First-principles data

formula; symmetry; system; method; result
Zr3La4O12; P-1; conduction-band electrons; HSE06 with spin–orbit coupling; "Seebeck coefficient at 600 K and a carrier concentration of 1e+18 cm⁻³ -680 μV/K; Seebeck coefficient at 600 K and a carrier concentration of 1e+19 cm⁻³ -482 μV/K; Seebeck coefficient at 600 K and a carrier concentration of 1e+20 cm⁻³ -284 μV/K; Seebeck coefficient at 600 K and a carrier concentration of 1e+21 cm⁻³ -100 μV/K"
Mn2TbSi2; I4/mmm; -; r2SCAN meta-GGA; "orientation-averaged linear expansion coefficient α(300 K) 11.9 ppm/°C; average linear thermal expansion coefficient between 300 and 1000 K 12.6 ppm/°C; direction-averaged linear thermal expansivity at 300 K from a full quasi-harmonic calculation 12.4 ppm/°C; electronic component α_e of the coefficient of thermal expansion -0.2 ppm/°C; Gruneisen constant at 300 K 1.32; (∂P/∂T)_V at 300 K 3.0 MPa/K"
AlAgGeO4; I-4; mobile holes (h⁺); r2SCAN with spin–orbit coupling; "maximum S²σ/τ at 300 K 21 ×10¹⁰ W/(m K² s); maximum S²σ/τ at 600 K 24 ×10¹⁰ W/(m K² s); maximum S²σ/τ at 900 K 21 ×10¹⁰ W/(m K² s)"
calcium pentahydridoaluminate (CaAlH5); P2_1/c; mobile holes (h⁺); HSE06 with spin–orbit coupling; "Seebeck coefficient at 300 K and a carrier concentration of 1e+18 cm⁻³ 472 μV/K; Seebeck coefficient at 300 K and a carrier concentration of 1e+19 cm⁻³ 276 μV/K; Seebeck coefficient at 300 K and a carrier concentration of 1e+20 cm⁻³ 108 μV/K; Seebeck coefficient at 300 K and a carrier concentration of 1e+21 cm⁻³ 52 μV/K"
strontium metasilicate (SrSiO3); Pm-3m; conduction-band electrons; r2SCAN with spin–orbit coupling; "maximum S²σ/τ at 300 K 2.4 ×10¹⁰ W/(m K² s); maximum S²σ/τ at 600 K 6.8 ×10¹⁰ W/(m K² s); maximum S²σ/τ at 900 K 12 ×10¹⁰ W/(m K² s)"
Rb2TiO3; Cmce; at 300 K; r2SCAN meta-GGA; "median heat-carrier speed in the least thermally conductive direction 1.6 km s⁻¹; median heat-carrier lifetime in the least thermally conductive direction 7.1 ps"
CaAg; Cmcm; -; r2SCAN meta-GGA; "transition temperature T_c calculated with μ* set to 0.10 0.00 K; transition temperature T_c calculated with μ* set to 0.16 0.00 K"
AgAsSeS; Pm; -; r2SCAN meta-GGA; "lattice vibrational free energy at 50 K 23 meV atom⁻¹; lattice vibrational free energy at 100 K 16 meV atom⁻¹; lattice vibrational free energy at 200 K -12 meV atom⁻¹; lattice vibrational free energy at 298 K -51 meV atom⁻¹; lattice vibrational free energy at 600 K -213 meV atom⁻¹; lattice vibrational free energy at 1000 K -488 meV atom⁻¹"
CaYAgTe2Se; Cmcm; at 300 K; r2SCAN+rVV10; "force from third-order IFCs as % of that from second-order IFCs at classical thermal displacements 22; percent 4-phonon contribution to τ⁻¹ of heat-carrying phonons 11; wave-like tunneling share of κ_L in percent 14"
CsCl-type CsAu; Pm-3m; -; r2SCAN meta-GGA; "lattice vibrational free energy at 50 K 3 meV atom⁻¹; lattice vibrational free energy at 100 K -13 meV atom⁻¹; lattice vibrational free energy at 200 K -63 meV atom⁻¹; lattice vibrational free energy at 298 K -124 meV atom⁻¹; lattice vibrational free energy at 600 K -359 meV atom⁻¹; lattice vibrational free energy at 1000 K -731 meV atom⁻¹"
SnTiO4; Cm; at 600 K; r2SCAN meta-GGA; "ω at 50% κ_ph accumulation (100 nm grains) 90 1/cm; ω at 90% κ_ph accumulation (100 nm grains) 244 1/cm"
tetragonal LaVO4; I41/amd; at 300 K; r2SCAN meta-GGA; "force from third-order IFCs as % of that from second-order IFCs at classical thermal displacements 14; percent 4-phonon contribution to τ⁻¹ of heat-carrying phonons 8; wave-like tunneling share of κ_L in percent 4"